First-principles data

AlIn3P3Sb (R3m, rhombohedral) | MS2 | directionally averaged hole effective mass (harmonic mean): 0.203 mₑ